Within HSE06, C on O's site next to C on O's site in monoclinic HfO2 [P21/c] (charge -1, spin 1/2, on the O site with 4 Hf at a mean 2.20 Å and the O site with 3 Hf at a mean 2.08 Å, about C1 symmetry, nucleus: Hf with 6 O at 2.10 to 2.20 Å and 1 C at 2.35 Å, 2.93 Å from the atom with the most spin) (remark: hardly checked against measurements for such a metal; the orbital term is left out, and may be large; the isotropic part lacks core polarization) is found to have an A$_{iso}$(¹⁷⁷Hf) of 76.2 MHz and a ¹⁷⁷Hf dipolar HFC A$_{dip}$ (A∥ = A$_{iso}$ + 2A_dip) of 6.05 MHz.